[r²SCAN+rVV10] C10H22Cl6Ga2Se2 [#2]: elastic stiffness constant C45 = -0.2 GPa, elastic stiffness constant C46 = 0.5 GPa, elastic stiffness constant C56 = 1.5 GPa
[r2SCAN meta-GGA] EuIr2 intermetallic [#227]: elastic stiffness constant C11 = 260 GPa, elastic stiffness constant C12 = 145 GPa, elastic stiffness constant C44 = 76.3 GPa
[r2SCAN meta-GGA] lanthanum cobalt silicide (La2CoSi3) [#69]: elastic stiffness constant C11 = 203 GPa, elastic stiffness constant C12 = 42.4 GPa, elastic stiffness constant C13 = 44.3 GPa, elastic stiffness constant C22 = 151 GPa, elastic stiffness constant C23 = 41.7 GPa, elastic stiffness constant C33 = 202 GPa
[r2SCAN meta-GGA] Y12Co5Al [Immm]: elastic stiffness constant C44 = 35.5 GPa, elastic stiffness constant C55 = 31.6 GPa, elastic stiffness constant C66 = 29.9 GPa